DFT results

Within r²SCAN, La2AsTe in R-3m, No. 166 ((11-20) plane strained biaxially by +0.5%) is found to have a lowest zone-center optical phonon frequency (negative if imaginary) of 95.29 cm-1.
Within GGA-PBEsol, Mg2SrBr6 in P-62m is found to have a hole effective mass m_h* harmonically averaged over directions of 0.697 m_0.
Na2PbCdCl6 in R3 (+1.5% uniaxial strain along [1-100]) was studied in r²SCAN, where its lattice constant a equals 7.059 Å, its length of lattice vector c equals 18.75 Å, its density equals 3.596 g/cm3, its mean nearest-neighbour distance equals 2.691 Å, its minimum distance from Na to its nearest neighbors equals 2.732 Å and its largest Na–ligand distance in the first coordination shell equals 2.890 Å.
Within GGA-PBEsol, ordered In0.6Ga0.2Al0.2N in R3m, No. 160 ((10-10) plane strained biaxially by +1.5%) is found to have a V/N of 13.9 Å³/atom.